Computed values

When the band of the bend of OH bonded to Hf and Si (one mode per cell) at the reacting site before the step O-HfCl3* + tBuOH → O-HfCl2(OtBu)* + HCl (earlier: HfCl4 binds at O-H and loses Cl as HCl) on α-cristobalite SiO2(101) with a single-silanol density of 4.9 nm⁻² (1.6 nm² per periodic cell) is calculated with rev-vdW-DF2 (remark: not checked against measurements), the per-cell infrared absorption intensity for light polarized normal to the surface is 88 km/mol.